First-principles data

At the r²SCAN ΔSCF on r²SCAN+rVV10 geometries level, a Cl atom (bonded to Al; one of 3 alike) of intact adsorbed AlCl3 on β-Si$_{3}$N$_{4}$(0001) surface with 6.0 F and 6.0 NH per nm² (surface coverage 0.67 nm⁻²) (remark: not checked against measurements) shows a core-level Cl 2p3/2 binding-energy shift (relative to Cl bonded to Al in gaseous AlCl3) of -1.81 eV, an initial-state part of the Cl 2p3/2 shift (relative to Cl bonded to Al in gaseous AlCl3) of -0.90 eV and a final-state (screening) part of the Cl 2p3/2 shift (relative to Cl bonded to Al in gaseous AlCl3) of -0.91 eV.